Computed values

With GGA-PBEsol, we obtain for intermetallic Nb₅Mn₄Rh [P4/mmm] a V/N of 14.2 Å³/atom.

Calculations on Hg3Zn5S6Se2 [P3m1] (-1.6% biaxial strain in the (0001) plane) with r²SCAN yield a V/N of 22.1 Å³/atom.

With SevenNet-0 (machine-learned potential), we obtain for barium magnesium copper phosphide (BaMgCu₂P₂) [P3̄m1] a V/N of 19.1 Å³/atom.

With r²SCAN, we obtain for intermetallic MnIr₃Al₂ [P4/mmm] (remark: not the ground state) a V/N of 13.7 Å³/atom.

With r²SCAN, we obtain for O1 S1 Sb1 [I4/mmm] a V/N of 17.5 Å³/atom.

With rVV10, we obtain for S1 Se1 Sn2 [R3m] a V/N of 28.7 Å³/atom.

With r²SCAN, we obtain for intermetallic Au₄Cu₃Li [I4/mmm] a V/N of 14.5 Å³/atom.

With r²SCAN, we obtain for gallium aluminum nitride (Ga₇AlN₈) [Cm] (P = 4 GPa) a V/N of 11.1 Å³/atom.

Calculations on Ba3 O6 Ru1 Sb2 [P3̄m1] with r²SCAN yield a V/N of 17.1 Å³/atom.

Calculations on Ni2BrCl3 [P1] (P1 order with 36% unlike pairs) with r2SCAN+rVV10 yield a V/N of 21.0 Å³/atom.

Calculations on intermetallic NbNi₈ [I4/mmm] ((100) in-plane biaxial strain of +0.75%) with SevenNet-l3i5 (machine-learned potential) yield a V/N of 11.6 Å³/atom.

With GGA-PBEsol, we obtain for ZrIrPb [P-62m] a V/N of 19.7 Å³/atom.